First-principles data

According to r2SCAN, Hf2 La2 O7 (#12) has a lattice constant a of 7.094 Å, a lattice constant b of 10.09 Å, a lattice constant c of 5.616 Å, a density of 6.283 g/cm³, a mean distance to the nearest neighbour of 2.040 Å and a β of the conventional cell of 100.8 °. Measurements on Hf2 La2 O7 (pyrochlore, Fd-3m) find a density of 7.84 g/cm³.
At the DD-RSH-CAM level, C₉H₉NO₂ (#2) (-1.2% biaxial strain in the (001) plane) shows a calculated smallest direct gap of 5.648 eV.